DFT results

1. LuOAt in No. 129: r2SCAN shifted to the HSE06 gap + SOC refractive index at 589 nm (across c) 2.57, refractive index at 589 nm (along c) 2.30